Simulation summary

Task: estimate the r²SCAN result for KBa2LaF8 in I4/mmm.
Answer: a-axis lattice thermal conductivity at room temperature (r2SCAN, phonon BTE) 3.05 W m⁻¹ K⁻¹, κ_lat,b (300 K, BTE, r2SCAN) 3.05 W m⁻¹ K⁻¹, κph ∥ c (300 K, BTE, r2SCAN) 4.12 W m⁻¹ K⁻¹, Λ50 at room temperature (phonon BTE, r2SCAN) 34.0 nm, isotropic average of the lattice thermal conductivity tensor at room temperature without isotopic disorder (phonon Boltzmann equation, r2SCAN meta-GGA) 3.41 W m⁻¹ K⁻¹ and τ_4ph⁻¹/τ_tot⁻¹ for heat-carrying modes (r2SCAN-BTE, T = 300 K) 8.0 %

Task: estimate the r²SCAN result for an Y3Sb2Te(110) slab in I4/mmm.
Answer: work function φ 3.30 eV

Q: What does isotropic Eliashberg theory in PBEsol give for Nd2Zn2Ga3 in Cmcm?
A: The isotropic Eliashberg Tc is 0.3 K.

Q: What does HSE give for RbZn4P3 in P4/mmm?
A: The formation energy from the elements is -0.39 eV atom⁻¹.